First-principles data

Crystal, Space group, Case, Functional, Remark, Net magnetic moment [μB/atom]
BaFe2O5Y, "P4/mmm, No. 123", -, HSE12s, not the ground state, 1.00
Al2Mn2Si, "P-3m1, No. 164", -, r2SCAN, -, 0.96
Fe5Ga4Mn, "P4/mmm, No. 123", -, HSE06, doubtful: it relaxed to a cell whose proportions differ from the given one's by over 8%, 1.86
As2CFe6, "P-31m, No. 162", at 10 gigapascals, HSE03, -, 1.73
Al3MnNi2, "P4/mmm, No. 123", -, PBEsol, not the ground state, 0.33
Al4Co2IrNi, "Pmm2, No. 25", -, PBEsol+SOC, -, 0.08
Al2CoIr2MnTi2, "P-4m2, No. 115", -, PBEsol+SOC, -, 0.00
CoCu3Ti4, "Pmm2, No. 25", -, PBEsol, -, 0.04
Ag2CoSiTe4, I-42m, "+2.4% biaxial strain in the (001) plane, other dimensions held", mBEEF, -, 0.38
CoFeTiV, "F-43m, No. 216", -, r2SCAN, -, 0.44
Mn3AuN, P-4m2, -, r2SCAN, -, 0.00
Co5Ge, "P-3m1, No. 164", -, r2SCAN, -, 1.47
BaF6NaV, "P312, No. 149", -0.5% biaxial strain parallel to (0001), LDA, -, 0.22
Co3Hf2Mn, "R-3m, No. 166", -1% biaxial strain parallel to (0001), HSE06, -, 0.96
Au3Co2Fe2Ni5, "Cm, No. 8", -, HISS, -, 1.24
Au2V, "Cmcm, No. 63", -, r2SCAN, -, 0.00